{"compound": "oxygen interstitial in a-InGaZnO₄", "system": "at a site where it rests at charge 0 as a peroxide ion, with O bonded to In at 2.15 Å, Ga at 2.20 Å, In at 2.30 Å, and O bonded to Ga at 1.95 Å, Zn at 2.13 Å, Fermi level at the conduction band minimum, against ½O2", "method": "DD-PBE0", "remark": "a learned potential made the glass; not checked against measurements, and a related check on crystals missed; one site in one model", "charged-state formation energy (q = 0) [eV]": 0.88}
{"compound": "O at an interstitial site in amorphous In-Ga-Zn oxide (In:Ga:Zn = 1:1:4 at. ratio)", "system": "at a site where it rests at charge 0 as a peroxide ion, with O bonded to Zn at 2.00 Å, In at 2.23 Å, and O bonded to Zn at 1.97 Å, Zn at 1.98 Å, Fermi level at the conduction band minimum, against ½O2", "method": "HISS", "remark": "a learned potential made the glass; not checked against measurements, and a related check on crystals missed; a single hole may be bound too weakly; one site in one model; includes a lasting rearrangement of the glass; a lower form of another sort isn't counted", "charged-state formation energy (q = -1) [eV]": -0.57}
{"compound": "cyclo[CH(SiH)CHCHCHCH] adsorbed on Si-terminated tetragonal MoSi2(112)", "method": "r2SCAN+rVV10//rev-vdW-DF2", "remark": "the same calculation in rev-vdW-DF2 missed its lab check; the surface itself rearranges", "formation energy relative to SiH₄(g), CH₄(g) and H₂(g) [eV]": 5.16}
{"compound": "an O vacancy near the interface of SiO2 on Si0.75Ge0.25(001) strained to Si", "system": "1.8 Å into the amorphous SiO2 from interface 1, at a site bonded to 2 Si, Fermi level at the VBM of Si0.75Ge0.25, against O2 molecules", "method": "HISS", "remark": "one site in one model; not checked against measurements", "ΔH_f (q = 0) [eV]": 5.62}
{"compound": "H adatom on Rh(111) precovered with 7.9 H atoms per nm²", "system": "1.01 nm² of surface per periodic cell", "method": "rev-vdW-DF2", "remark": "this method missed its lab check on clean surfaces", "energy of formation from H₂(g) [eV]": -0.47, "change in adsorption energy relative to the clean surface (positive = weaker binding) [eV]": 0.05}
{"compound": "CH₃N(C)CH₂CH₂NCH₂ on the Al/Ni-terminated (110) surface of NiAl", "method": "r2SCAN+rVV10//rev-vdW-DF2", "remark": "the same calculation in rev-vdW-DF2 missed its lab check", "formation energy relative to CH₄(g), NH₃(g) and H₂(g) [eV]": 6.46}
{"compound": "atomic H adsorbed on Ru(0001) precovered with 2.0 tmm per nm²", "system": "1.02 nm² cell, tmm: trimethylenemethane", "method": "r2SCAN+rVV10//rev-vdW-DF2", "remark": "the same calculation in rev-vdW-DF2 missed its lab check on clean surfaces", "energy of formation from H₂(g) [eV]": -0.73, "change in adsorption energy relative to the clean surface (positive = weaker binding) [eV]": 0.00}
{"compound": "Co(cyclo[CCHCHCHCH]) adsorbed on Al/Co-terminated CoAl(110)", "method": "r2SCAN+rVV10//rev-vdW-DF2", "remark": "the same calculation in rev-vdW-DF2 missed its lab check; the energy of spin polarization is rev-vdW-DF2's; the slab's lower magnetic state isn't used", "formation energy w.r.t. Co(s) + CH₄(g) + H₂(g) [eV]": 6.78}